Computed values

r²SCAN+D3(BJ) run on GeSeTe (space group P3m1), 2D sheet, 1 layer finished: cleaving energy = 0.34 J m-2
rev-vdW-DF2 run on BrCoFeP (space group Pmm2), 2D sheet, 4 layers finished: cleaving energy = 0.52 J m-2
vdW-DF2 run on SbSe2 (space group P-3m1), sheet, 5 layers finished: cleaving energy = 0.34 J m-2
PET-OMAD-S+D3(BJ) (machine-learned potential) run on ordered GaTe0.5Se0.5 (space group C2/m), 2D sheet, 1 layer finished: cleaving energy = 0.47 J m-2
r²SCAN+D3(BJ) run on CdI2 (space group P-3m1), 2D sheet, 1 layer finished: cleaving energy = 0.19 J m-2
r²SCAN+D3(BJ) run on PTe2Ti2 (space group R-3m), 2D sheet, 2 layers finished: cleaving energy = 0.45 J m-2
r²SCAN+D3(BJ) run on NbNiTe5 (space group Cmcm), 2D sheet, 1 layer finished: cleaving energy = 0.44 J m-2
r²SCAN+D3(BJ) run on AgBiP2Se6 (space group R-3), 2D sheet, 1 layer finished: cleaving energy = 0.29 J m-2
r²SCAN+D3(BJ) run on CdSeSnTe (space group R3m), 2D sheet, 2 layers finished: cleaving energy = 0.32 J m-2
r²SCAN+rVV10 run on Cl2MoO2 (space group Pmc21), 2D sheet, 2 layers finished: cleaving energy = 0.09 J m-2
HSE06+D3 run on GaGeSe (space group R-3m), 2D sheet, 2 layers finished: cleaving energy = 0.20 J m-2
rVV10 run on AgP2F12 (space group P-1), sheet, 2 layers finished: cleaving energy = 0.21 J m-2